With HSE06, we obtain for PdSiGe (Pmn21) a near-Fermi-level density of states (DOS, window half-width ≈ 0.2 eV) of 0.259 states/eV per atom. With PBEsol, we obtain for Rb4BeAs2 (No. 166) (remark: doubtful) a one-third of the trace of the high-frequency dielectric tensor of 4.788 and a long-wavelength index of refraction (isotropic average) of 2.188. With PBEsol, we obtain for YAl3N4 (Pmm2) an enthalpy of formation of -1.3 eV per atom. With GW (G0W0@r²SCAN), we obtain for CsSnH (No. 40) (strained +2.25% in shear between [010] and [100]) a theoretical smallest direct gap of 1.560 eV. With PBEsol+DMFT, we obtain for SrRhCoP2 (I-4m2) a max. long-lived d moment (PM state) of 0.286 μB, a maximum instantaneous local moment of a d shell of 1.432 μB and a m*/m_band of 1.283. Calculations on Al2C (No. 164) with LDA yield a near-Fermi-level density of states (DOS, window half-width ≈ 0.2 eV) of 0.146 states/eV per atom. Calculations on IrB (No. 62) with WC (remark: doubtful: it includes the strain energy of another functional's geometry) yield a relative energy E_rel (reference: P4/nmm structure) of -11.52 meV per atom. Calculations on Sc2MnNiAu8 (No. 139) with PET-OMat-S (machine-learned potential) yield a B_0 of 121 GPa.